Computed values

Compound; Space group; Case; Functional; Remark; Result
alpha-GaN; -; gallium–nitrogen divacancy, charge -1, spin 1/2, about C1 symmetry, nucleus: Ga with 4 N at 1.92 to 1.96 Å, 1.92 Å from the atom with the most spin, the higher in isotropic coupling's size of 2 such; r2SCAN on HSE06 geometries; -; "quadrupole coupling eQVzz/h of ⁶⁹Ga 11.4 MHz; net spin on the atom (in its Voronoi cell) -0.005 electrons"
*N2O → *NO + *N over Co(0001); -; -; rev-vdW-DF2; this method missed its lab check; "activation barrier from the adsorbed reactant 0.32 eV; energy of the transition state relative to the gas-phase reactant -0.50 eV"
fluorinated monoclinic HfO2(-111), with 18.3 F per nm²; -; "band of the Hf-F stretch of F bonded to two Hf (mixed with the antisymmetric Hf-F stretch of F bonded to three Hf; skeletal bend at Hf bonded to five F and three O; 6 modes per cell), 1.3 nm² cell"; rev-vdW-DF2; -; mean length of the stretching bonds 2.020 Å
the reaction CH4* → CH3* + H* on Si-terminated HfSi(210) (axes b < c < a); -; -; rev-vdW-DF2; -; "C-H distance in the transition state (breaking bond) 1.72 Å; magnitude of the transition state's imaginary frequency (rigid slab) 581 cm-1; net Bader charge on the adsorbate in the transition state -0.73 e; zero-point correction to the forward barrier -0.17 eV"
amorphous In-Zn oxide (In:Zn = 1:1); -; "O atom (bonded to 3 In and 1 Zn; 2.83 Å from the defect) at an O vacancy holding one H (charge +1; as H on metal; the missing O was bonded to 4 In; nearest metals In at 2.1 Å, In at 2.1 Å, In at 2.4 Å, In at 2.5 Å and In at 3.6 Å)"; LAK on r2SCAN geometries; "such values missed their lab check; a learned potential made the glass"; quadrupole coupling C_Q of ¹⁷O 1.72 MHz
cleavage of the Si–Ge bond by aqueous OH⁻ in the Si(GeH3)2F-GeH3 cluster model of SiGe; -; 3 extra explicit H2O, [etchant] = 1 M, associative pathway; r2SCAN-D4/SMD//B3LYP-D4; "this method missed its lab check; ωB97M-V's barriers for Ge and SiGe are far above those from measured etch rates"; "Gibbs energy barrier at 25 °C (largest rise from the reactants or any minimum reached first) 29.8 kJ/mol; log10 of the Eyring rate per bond in s⁻¹ (25 °C, 1 mol/L of etchant) 7.6"
a rearranged form of bare β-Si3N4(0001), after replacing 2.0 N per nm² by 3 Cl each; -; 1.50 nm² cell; r2SCAN+rVV10; "a rebuilt layer, which a real surface needn't reach; from a provisional projection"; "mean Cl-Si ICOHP (added Cl bonded to 1 Si) -8.04 eV; mean Cl-Si bond order ICOBI (added Cl bonded to 1 Si) 0.91"
zinc-blende InP; F-43m; vacancy of In, net spin 2 μB at charge -1 and 1 μB at charge -2; DD-r2SCAN; "the same atoms are lower as another defect; the spin is unsure; from an extrapolated curve; such values missed their lab check"; "relaxation energy (charge -1, from the geometry of charge -2) 0.25 eV; Huang Rhys factor (charge -1, from the geometry of charge -2) 20"
a-InGaZnO4 model prepared by cooling at 3 K/ps; -; "Ga atom (bonded to 4 O; 3.84 Å from the defect) at an O vacancy (charge 0; the missing O was bonded to 1 In, 1 Ga and 2 Zn; nearest metals Zn at 1.7 Å, Ga at 1.8 Å, Zn at 2.3 Å, In at 2.4 Å and Zn at 2.9 Å)"; DFT-r2SCAN; "such values missed their lab check; a learned potential made the glass"; "quadrupole coupling C_Q of ⁷¹Ga -10.6 MHz; field-gradient asymmetry η 0.60"
the reaction MoO(OH)* → Mo(OH)* + O* on Mo/N-terminated β-Mo2N(001); -; -; optB88-vdW//rev-vdW-DF2; the same calculation in rev-vdW-DF2 missed its lab check; activation barrier from the adsorbed reactant 1.88 eV
Si(100)-(2×1), with one OH and one H on each dimer, and every OH on the same side of the row; -; "band of the rock of CH2 bonded to C and N (mixed with the rock of CH3 bonded to C; rock of CH3 bonded to N; the higher in wavenumber of 2 such; one mode per cell) at the reacting site after the step O-H* + Hf(NEtMe)4 → O-Hf(NEtMe)3* + HNEtMe, 1.2 nm² cell"; r2SCAN+rVV10; the product may have lower forms; share of the named motion in the band 33 %
alpha-quartz SiO2; -; vanadium at the silicon position, total spin moment of 1 μB in the 0 charge state and 2 μB in the -1 charge state; DD-r2SCAN; such barriers missed their lab check, and real ones can be far lower; "classical capture barrier from the configuration-coordinate curves (electron capture at charge 0) 1.85 eV; Marcus capture barrier (electron capture at charge 0) 1.72 eV"
amorphous In-Ga-Zn-O (In:Ga:Zn = 2:1:1); -; "O atom (bonded to 1 Ga and 2 Zn; 3.24 Å from the defect) at an O vacancy holding one H (charge +1; as H on metal; the missing O was bonded to 1 In, 1 Ga and 1 Zn; nearest metals Ga at 1.8 Å, In at 2.3 Å, Zn at 2.6 Å, Ga at 3.3 Å and Zn at 3.5 Å)"; HSE06 on r2SCAN geometries; "such values missed their lab check; a learned potential made the glass"; quadrupole coupling C_Q of ¹⁷O 4.49 MHz
OH/H-terminated Ge(100)-(2×1) (one of each per dimer, all OH on the same side of the dimer row); -; band of the torsion of OH bonded to Ge (2 modes per cell), computational cell 1.3 nm² in area; rev-vdW-DF2; -; harmonic wavenumber (intensity-weighted mean) 280 cm-1
Be-Ti co-doped wurtzite GaN with 12.5% Be and 12.5% Ti on the cation sites; -; 0 GPa, Ga36Be6Ti6N48 quasirandom supercell, single configuration; r2SCAN+rVV10; -; "mean Born effective charge of Ga (perpendicular to c) 2.69 e; mean Born effective charge of Ga (along c) 2.83 e; mean Born effective charge of Ti (perpendicular to c) 3.53 e; mean Born effective charge of Ti (along c) 4.04 e; mean Born effective charge of Be (perpendicular to c) 1.87 e; mean Born effective charge of Be (along c) 1.99 e"
gas-phase dissociative electron attachment e⁻ + nPrOH → CH3CH2CHOH⁻ + H; -; parent molecule: 1-propanol; B2GP-PLYP-D3(BJ)//ωB97X-D3(BJ); not checked against measurements; thermochemical threshold energy at 0 K 4.13 eV
regular Al-O bond near the a-Al2O3/a-In3GaZn2O8 interface; -; 0.0 Å into the amorphous Al2O3 from interface 1, total charge 0, reaction: among the atoms of Al-O + HF, a step that breaks Zn-O, Zn-O, O-H, O-Al and Al-O and forms Ga-O, Zn-O, Zn-O, Zn-O, O-H and Al-O; DFT-r2SCAN; "one path at one site in one model; may include a change elsewhere in the stack; not checked against measurements"; "energy of the initial state relative to the neutral site alone and HF in the gas -0.27 eV; energy of the final state relative to the neutral site alone and HF in the gas -0.47 eV"
a-Ta2O5 with a surface OH coverage of 4.7 per nm²; -; reaction MoOF4 → MoOF3* + F*, supercell area 1.27 nm², p_gas = 10 Pa; transition-state theory on rev-vdW-DF2//r2SCAN+rVV10; "this method missed its lab check on sticking probabilities; includes a surface proton's move; one patch of a glass that a learned potential made; the slab has a lower form; with estimated vibrations"; log10 of the rate constant of the reaction from the adsorbed state in s⁻¹ (250 °C) 5.6
Ca-Ta co-doped wurtzite GaN with 25% Ca and 12.5% Ta on the cation sites; -; fully relaxed, single Ga30Ca12Ta6N48 SQS, single domain; DFT-PBEsol; not checked against measurements; "elastic constant C11 202 GPa; elastic constant C12 97 GPa; elastic constant C13 86 GPa; elastic constant C33 157 GPa; elastic constant C44 43 GPa"
clean Ru(0001); -; "C atom (bonded to H and 2 C, and to Ru of the surface; one of 2 alike) of intact adsorbed thiophene, θ = 0.99 nm⁻²"; r2SCAN+rVV10; at best metastable, as a reacted form is lower; "bond length C-H 1.08 Å; shortest bond length C-C 1.43 Å; longest bond length C-C 1.46 Å; bond length C-Ru (to the surface) 2.25 Å; height above the adsorbate-free surface's top heavy atom 2.2 Å"
vacuum-separated ZrO2 (100) slab containing 6 cation layers and constructed from the monoclinic structure (space group P21/c); -; 28 Å² surface cell, 1 × (one O swapped for 2 F) on each of the top and bottom faces; HSE06 on r2SCAN+rVV10 geometries; "not checked against measurements; the k-mesh can miss a band edge"; "ionisation energy (mean of both faces) 9.82 eV; electron affinity (mean of both faces) 4.43 eV; calculated band gap (counting any surface states) 5.38 eV"
solid C4H9F3Ge (SMILES [CH3][Ge]([CH3])([CH3])[C](F)(F)F); -; hypothetical molecular crystal isostructural with its silicon counterpart, space group P21/m, 2 formula units per primitive cell; r2SCAN+rVV10//rev-vdW-DF2; the same calculation in rev-vdW-DF2 missed its lab check on differences between like compounds; "static sublimation energy (no vibrations) 58.5 kJ/mol; sublimation enthalpy at 298 K 53.1 kJ/mol"
CuAu-I ordered InGaAs2; P-4m2; interstitial H next to interstitial H, In and Ga in alternate (001) planes (the real alloy is mostly random), charge 0; DFT-r2SCAN; -; "Bader charge of As (mean over 4 atoms 2.7 Å from the defect's centre) -0.67 e; Bader charge of In (mean over 2 atoms 2.9 Å from the defect's centre) 0.71 e; Bader charge of In (mean over 2 atoms 3.0 Å from the defect's centre) 0.71 e; Bader charge of Ga (mean over 2 atoms 3.0 Å from the defect's centre) 0.68 e; Bader charge of As (mean over 4 atoms 4.8 Å from the defect's centre) -0.69 e; Bader charge of Ga (mean over 4 atoms 5.1 Å from the defect's centre) 0.68 e"
second transition state in the aqueous cleavage of the Si-O bond of Si(OPO(OH)2)(OSiH3)2-OSiH3 (a cluster model of SiO2) by acid hydrolysis with H3O⁺; -; "3 further explicit waters, etchant at 1 mol/L, associative path; at this point: H transfer"; B3LYP-D4/C-PCM; -; "Si-O distance (bond to the leaving group) 1.824 Å; magnitude of the imaginary frequency 364 cm-1"
a-HfO2 film with TiN(001) top and bottom electrodes and 5.2 × 10¹⁴ extra O atoms/cm²; -; -; DFT-r2SCAN; one small model of the interface; number of Bader electrons gained by the electrode per interface area -5.31 per nm²
clean Cu(100); -; ordered monolayer of the phosphonic acid C12H27O3P (R-PO(OH)2 → RPO3* + H2, R = dodecyl); rev-vdW-DF2; this kind of calculation missed its lab check; packing density with the lowest energy per molecule (out of 3.94, 4.51 and 5.26) 3.94 molecules/nm²
gaseous CN; -; name: cyano radical; ωB97X-D3(BJ); -; "zero-point energy 0.136 eV; harmonic wavenumber 2189 cm-1"
Si dangling bond with two Ge back bonds and one O back bond near the interface between a HfO2/SiO2 stack and Si0.75Ge0.25(001) strained to the Si lattice constant; -; 0.4 Å into the Si0.75Ge0.25 from interface 4, the lower (001) face of Si0.75Ge0.25 against SiO2, total charge 0, reaction: among the atoms of Si• + H2S, a step that breaks Hf-S and forms Si-S and Hf-H; DFT-r2SCAN; "one path at one site in one model; not checked against measurements"; reaction energy (final less initial state) 0.43 eV
In/Ta co-substituted Pca2₁ ZrO2 (In on 3.12% of cation sites, Ta on 3.12% of cation sites); -; zero stress, single Zr30InTaO64 SQS cell, homogeneous polarization switching with polar and spacer layers interchanged; r2SCAN+rVV10; "not checked against measurements; the band's highest image may be no saddle; another path to the same state is lower"; switching barrier 95.8 meV per formula unit
Ta_6 on clean TaC(100); -; minimum-energy configuration found, non-reacted with the surface; RPBE; "the same calculation in r2SCAN+rVV10 missed its lab check; a larger cell may hold a lower, longer shape; rests on an intact structure that is metastable against reacting with the surface"; energy to split into adsorbed clusters of 3 and 3 atoms 3.67 eV
a-Al2O3 with a surface OH coverage of 7.2 per nm²; -; bis(cyclopentadienyl)dihydridomolybdenum adsorbed, 1.11 nm² of surface per supercell; optB88-vdW//r2SCAN+rVV10; "not checked against measurements; one patch of a glass that a learned potential made; the slab has a lower form"; molecular adsorption energy (negative if bound) -1.26 eV
AlH2(N(CH3)3) adsorbed on Al-terminated Al3Ti(110); -; -; rev-vdW-DF2; -; "net Bader charge on the adsorbate -0.62 e; work function change on adsorption (one adsorbate per 1.4 nm²) -1.21 eV; highest harmonic wavenumber of the adsorbate 3051 cm-1"